Computed values

According to harmonic transition-state theory on r2SCAN+rVV10//rev-vdW-DF2, the surface reaction SiH2Br2(ads) → SiHBr2(ads) + H(ads) on ScSi(010) with mixed Sc/Si termination (c < a < b) (remark: the same calculation in rev-vdW-DF2 missed its lab check on barriers; an adsorbate has partly split; it probably has a faster way to split; further bonds break past the saddle) has a log10 of the forward rate constant in s⁻¹ at 200 °C of 6.3, a log10 of the forward rate constant in s⁻¹ at 300 °C of 7.5, a log10 of the forward rate constant in s⁻¹ at 400 °C of 8.4 and a log10 of the reverse rate constant in s⁻¹ at 300 °C, per site at unit coverages of 13.1.
At the r2SCAN level, the Ga-N pair (GaZr–NO) in monoclinic ZrO2 in P21/c (charge +4, at a 3-fold site of O, C1 symmetry, local vibrational mode: the 2nd highest of 3, mainly a stretch of O-N) (remark: the structure may be metastable in r2SCAN) shows a fraction of the mode's kinetic energy localized on the defect's N atom of 0.62 and a squared amplitude of the normalised mass-weighted eigenvector on one O atom at a distance of 1.26 Å from the defect N of 0.37.